Calculated properties

| formula | space group | system | functional | remark | result |
|---|---|---|---|---|---|
| SrRhIrGe2 | I-4m2 | neutral vacant rhodium site, 25-atom cell | DFT (r2SCAN) | - | average outward displacement of the defect's nearest neighbors -0.228 angstrom; maximum host-atom displacement 0.251 angstrom |
| ZrTi4 | I4/m | (101) facet, 10.5 Å film | HSEsol | doubtful: it includes the strain energy of another functional's geometry | surface energy 2.18 J/m^2 |
| Li2MgIn | Fm-3m | - | HSE12s+SOC | - | calculated energy gap 0.00 eV |
| HfZr2PtTe8 | P3m1 | - | r²SCAN+D3(BJ) | - | lattice parameter a 3.987 angstrom; lattice parameter c 25.57 angstrom |
| Fe4ZnGa | C2/m | (010) facet, 6.0 Å film | optB88-vdW | - | net magnetic moment μ 1.63 μB/atom |
| HfZrCoSi2 | I-4m2 | (100) facet, 7.6 Å film | MS0 | doubtful | mean density of states in a window of roughly ±0.2 eV centred on E_F 0.631 states/eV per atom; spin polarization P close to the Fermi level 17.37 %; maximum local spin moment 1.462 Bohr magnetons |
| ZrPd5Ag2 | I4/mmm | - | EV93 | - | mean density of states in a window of roughly ±0.2 eV centred on E_F 0.348 states/eV per atom |
| Mg3ZnN | Pm-3m | - | DFT (r2SCAN) | - | mean density of states in a window of roughly ±0.4 eV centred on E_F 0.287 states/eV per atom |
| YOs3B2 | P6/mmm | - | r²SCAN+SOC | - | mean density of states in a window of roughly ±0.4 eV centred on E_F 0.562 states/eV per atom |
| Na3TeH | Pm-3m | neutral Cu interstitial, 40-atom cell, from the pure elements | DFT (LDA) | doubtful | defect formation energy 2.81 eV |
| NbIr | - | slab model of the (101) surface, about 9 Å thick, with Mn for the outermost Nb | DFT-PBEsol | - | average nearest-neighbor distance 2.639 angstrom; distance between the outermost atomic planes 6.643 angstrom; shortest interatomic distance between a substituted site and the remainder of the film 2.654 angstrom |
| CrB2 | P63/mmc | neutral B vacancy (site 1 of 3), 48-atom cell | hybrid DFT (HSE06) | - | mean density of states in a window of roughly ±0.4 eV centred on E_F 0.286 states/eV per atom |
| V2MnRu3 | P4/mmm | (101) facet, 11.3 Å film | DFT (r2SCAN) | not the ground state | average nearest-neighbor distance 2.508 angstrom; film thickness measured between the outermost atomic centers 10.31 angstrom; closest atom–atom distance 2.302 angstrom |
| SrSnF6 | Fm-3m | (001) facet, 4.4 Å film | hybrid DFT (HSE06) | - | electron affinity 2.59 eV |
| BaO3 | Aea2 | - | hybrid DFT (HSE06) | - | calculated energy gap 4.29 eV |
| W3VS5Se3 | P3m1 | neutral H interstitial, 36-atom cell, from the pure elements | rVV10 | - | defect formation energy 0.03 eV |
| Na2SrO2 | P-3m1 | (11-20) facet, 7.5 Å film | TM | - | IP 3.62 eV |
| Sr4IrPd | C2/c | - | hybrid DFT (HSE06) | - | calculated energy gap 0.00 eV |
| Ba2ZnSi2SO6 | P1 | close pair | hybrid DFT (HSE06) | - | calculated widest DOS gap near the Fermi level E_F 4.822 eV; calculated occupied-unoccupied gap 4.822 eV; energy change ΔE on forming the pair from isolated defects 0.843 eV |
| TiMn2S6 | C2/m | freestanding sheet, 2 layers | DFT (LDA) | - | WF 6.06 eV |
| HfTiNi2Ge4 | P4mm | tantalum on the hafnium site, 1 in 4 | GAM | doubtful: it includes the strain energy of another functional's geometry | energy of substitution 0.72 eV |
| WMo | - | slab model of the (100) surface, about 8 Å thick, with Ta for the outermost Mo | DFT-PBEsol | - | average nearest-neighbor distance 2.657 angstrom; distance between the outermost atomic planes 6.292 angstrom; shortest interatomic distance between a substituted site and the remainder of the film 2.680 angstrom |
| Sn4Cd5PbSe2Te8 | Amm2 | - | DFT-PBEsol | - | cell volume per atom 28.4 Å³/atom |
| MgAg2I4 | I-42m | - | DFT (r2SCAN) | - | electron effective mass m* 0.27 mₑ |
| SrLiAgAlSe4 | C2 | - | SevenNet-0 (machine-learned potential) | - | alloy formation enthalpy from the I222 parent compounds SrAg2AlSe4 and SrLi2AlSe4 -2.095 meV per atom |
| HfTi2RuO8 | Pmmm | zirconium on the titanium site (site 2 of 2), 1 in 6 | DFT (r2SCAN) | not the ground state | mean density of states in a window of roughly ±0.4 eV centred on E_F 0.120 states/eV per atom; spin polarization P close to the Fermi level -97.16 %; total magnetic moment per cell 6 Bohr magnetons; maximum local spin moment 1.269 Bohr magnetons |
| B4 magnesium sulphide | - | (11-20) facet, 14.1 Å film | hybrid DFT (HSE06) | - | IP 7.18 eV |
| GaAl2P3 | P3m1 | neutral P vacancy (next to 3 Al and 1 Ga), 24-atom cell | DFT (r2SCAN) | doubtful: the moment doesn't fit the electron count, so bands are partly filled on this k-mesh | total magnetic moment per cell 0.888 Bohr magnetons; maximum local spin moment 0.065 Bohr magnetons |
| MgPbBr4 | P2/m | - | MACE-MPA-0+D3(BJ) (machine-learned potential) | - | enthalpy of formation -1.46 eV atom⁻¹ |
| Zn2SnGeAs4 | I-4 | (100) facet, 14.4 Å film | hybrid DFT (HSE06) | - | electron affinity 4.49 eV |
| RbCuO2 | Cmcm | (100) facet, 12.1 Å film | DFT (LDA) | - | IP 3.86 eV |
| BaZn2Sb2 | I4/mmm | S substituting for Sb, 1 in 10 | WC | - | mean density of states in a window of roughly ±0.4 eV centred on E_F 0.151 states/eV per atom |